DFT results

We ran r2SCAN meta-GGA on the (101̄4) face of terbium tantalum carbide (TbTaC₂) [R3̄m, no. 166] (slab: large) and found that its DFT-r2SCAN NH₃ adsorption energy is -0.78 eV.

We ran band alignment in G0W0 (on r2SCAN's bands) on pseudowollastonite-type SrGeO₃(101̄) surface and found that its E_vac − E_VBM at the G0W0 level is 8.98 eV and its EA (G0W0, most stable surface) is 2.55 eV.

We ran r2SCAN+rVV10 on Ca₃TeSeS [P3m1, no. 156] and found that its G is 35 GPa and its Young's modulus (Y) is 86 GPa.

When the (112) face of palladium titanium chloride (PdTiCl₆) [I4₁22, no. 98] is calculated with r2SCAN meta-GGA (remark: on (112), nearest to Pd), the kinetic barrier to dissociative adsorption of H₂ gas with the r2SCAN meta-GGA is 0.3 eV.

We ran r2SCAN meta-GGA on InAlO2 [R-3m] and found that its formation energy per atom is -2.39 eV per atom.

When CaMgSiS₄ [Pnma, no. 62] is calculated with HSE06 hybrid DFT, the theoretical band gap is 4.33 eV.

When the (001) face of uranium hafnium carbide (UHf₃C₄) [C2/m, no. 12] is calculated with RPBE (remark: on (001), next to C and U), the DFT-RPBE N₂ dissociation barrier starting from the gas-phase molecule is 0.44 eV.

We ran r2SCAN meta-GGA on NiRh3 [P63/mmc] and found that its formation energy per atom is 0.03 eV per atom.

When the (0001) face of tantalum vanadium rhenium oxide (Ta₄V₂Re₄O₂₉) [R32, no. 155] is calculated with r2SCAN+rVV10 (remark: the crystal distorts in a learned potential), the VBM depth below vacuum (semi-local functional) is 9.31 eV and the χ (semilocal DFT) is 7.76 eV.

When GeOsSe [Pmn2₁, no. 31] is calculated with r2SCAN meta-GGA, the r2SCAN electronic dielectric constant is 17.63.

When the (10-11) surface of Ni2IrPt [R-3m] is calculated with r2SCAN meta-GGA, the work function Φ is 5.11 eV.

When a neutral N vacancy in Li2MgHf2N4 [P63/mmc] is calculated with r2SCAN meta-GGA, the vacancy-induced Δμ_tot is 0.00 μB.